Computed values

Task: estimate the transition-state theory on RPBE//r2SCAN+rVV10 result for the etch step (*O)2Si(OH)2 + HF(g) + HF(g) → (*O)2SiF(OH) + HF(g) + H2O(g) (HF replacing OH, with a second HF as the proton's relay) on α-quartz SiO2(0001) with 9.7 geminal silanols per nm² (1.44 nm² cell) (remark: r2SCAN+rVV10 missed its lab check on barriers).
Answer: log10 of the rate constant of crossing the barrier in s⁻¹ (from the adsorbed state, 25 °C) -5.3, log10 of the rate constant of crossing the barrier in s⁻¹ (from the adsorbed state, 250 °C) 2.0 and log10 of the rate constant of crossing the barrier in s⁻¹ (from the adsorbed state, 600 °C) 5.9